Calculated properties

With B3LYP-D4/C-PCM with no outer waters, we obtain for the [La(HPO4)(H2O)8]⁺ cation in water (capped square antiprismatic, singlet, ligand bound by 1 phosphoryl O, protonated at phosphoryl O; ligand, in any protonation state: phosphate) a bond length from La to the ligand's phosphoryl O of 2.531 Å, a r_min(La–O_water) of 2.649 Å and a maximum La–O(water) bond length of 2.724 Å.